Calculated properties

diamond cubic Si [Fd-3m], H_i-Vac_Si, charge -1, spin 1, about C3v symmetry, nucleus: Si with 4 Si at 2.36 Å, 3.95 Å from the atom with the most spin, mean of 3 alike by DFT-HSE06 (remark: the ground state is unsure; the isotropic part lacks core polarization) => isotropic ²⁹Si hyperfine coupling a -9.58 MHz, axial ²⁹Si hyperfine coupling b (A∥ = a + 2b) -1.53 MHz